Computed values

| crystal | space group | system | observed | functional | remark | result |
|---|---|---|---|---|---|---|
| SrH$_4$As$_2$O$_8$ | #2 | - | - | SevenNet-0 (machine-learned potential) | - | V/N 12 A^3/atom |
| Ta-Ag compound Ta$_2$Ag | #164 | - | - | MACE-MPA-0 (machine-learned potential) | - | lowest zone-center optical phonon frequency (negative if imaginary) 44.40 cm⁻¹ |
| ordered InP$_{0.8}$As$_{0.2}$ | #44 | - | - | DFT-PBE | - | incompressibility 57 GPa |
| Ag2NiSn | Pm | - | - | MACE-MPA-0 (machine-learned potential) | - | V/N 17 A^3/atom |
| GeNb$_3$C$_3$Sn | #156 | - | - | rVV10 | - | V/N 18 A^3/atom |
| gallium yttrium phosphide GaYP$_2$ | #156 | - | - | DFT-PBE | - | heat of formation -0.6 eV per atom |
| ordered ZnS$_{0.625}$Se$_{0.375}$ | #156 | - | - | DFT-PBEsol | - | incompressibility 73 GPa |
| SrBiSe$_2$F | - | nanosheet, constrained to the SrBiS$_2$F lattice | - | LAK | - | electron effective mass 0.20 m_0 |
| Ga2PSb | P3m1 | on the lattice of Ga2AsSb | - | DFT-HSE06 | - | calculated band gap E$_g$ 0.0 eV |
| DyFe2Si2 | I4/mmm | - | - | DFT-PBEsol | - | magnetic moment per atom 1.1 Bohr magnetons per atom |
| Mg$_2$AsO$_5$ | #58 | -2% uniaxial deformation along [010] | - | SevenNet-0 (machine-learned potential) | - | strain energy E$_s$ 1.256 meV per atom; tension-positive uniaxial stress -1.448 GPa |
| Ga2AlNAs2 | I-4m2 | - | - | DFT-PBEsol | - | calculated density 4.966 g/cc; mean nearest-neighbour distance 2.247 Å; a 3.744 Å; c-axis length 15.76 Å; mean bond length between the N site and its 4 nearest neighbours 2.097 Å |
| GeSi3O8 | Imm2 | - | - | MACE-MPA-0 (machine-learned potential) | - | heat of formation -2.5 eV per atom |
| Se | #12 | - | Se (hexagonal (metallic), P3121): density = 4.79 g/cm³ | PBE+D3(BJ) | - | a 6.728 Å; b-axis lattice constant 3.790 Å; c-axis length 5.166 Å; calculated density 5.974 g/cc; mean nearest-neighbour distance 2.665 Å; β angle of the conventional unit cell 91.26 deg |
| RuNiGeSi | #11 | - | - | DFT-PBE | - | V/N 14 A^3/atom |
| Co-Pd compound Co$_6$Pd | #12 | +2.4% equibiaxial strain in (001), other strain components zero | - | DFT-PBEsol | doubtful | strain energy E$_s$ 19.13 meV per atom |